formula; space group; system; method; result
ordered Sb2Se0.5Te2.5; Cm; at 2 GPa; PBE+D3(BJ); "distance from Sb to its farthest first-shell neighbor 3.179 Å; ΔV/V -5.169 %"
Ba2Sb2O5; P2_1/c; -1% biaxial strain in the (001) plane; DFT (r2SCAN); "distance from Sb to its farthest first-shell neighbor 2.101 Å; out-of-plane strain ε⊥ for the (001) orientation 0.686 %"
AuSn2Sb2; C222; -0.75% uniaxial strain along [100]; DFT (r2SCAN); distance from Sb to its farthest first-shell neighbor 3.103 Å
Ag3Sb; Pmmn; -1% biaxial strain in the (010) plane; DFT (PBE); "distance from Sb to its farthest first-shell neighbor 3.126 Å; out-of-plane strain ε⊥ for the (010) orientation 1.252 %"
ordered In0.5Al0.5As0.25Sb0.75; Imm2; at 2 GPa; DFT (r2SCAN); "distance from Sb to its farthest first-shell neighbor 3.019 Å; ΔV/V -3.556 %"
BiFe2SbO6; Cm; -2% biaxial strain in the (100) plane; DFT (PBE); "distance from Sb to its farthest first-shell neighbor 2.095 Å; out-of-plane strain ε⊥ for the (100) orientation 0.564 %"
Bi3SbTe6; Pm; -1.2% uniaxial strain along [100]; r2SCAN+D3(BJ); "distance from Sb to its farthest first-shell neighbor 3.238 Å; strain averaged over the two transverse directions 0.409 %"